{"formula": "ReW2S5Se", "sg": "Cm", "case": "2D form, 1-layer", "xc": "SOGGA", "DOS near EF (about ±0.2 eV) [states/eV per atom]": 0.488}
{"formula": "Al2Au2Zr", "case": "film with its surfaces parallel to the (100) planes, roughly 8 Å in thickness, outermost Al sites occupied by Sn", "xc": "PBEsol", "DOS near EF (about ±0.2 eV) [states/eV per atom]": 0.559}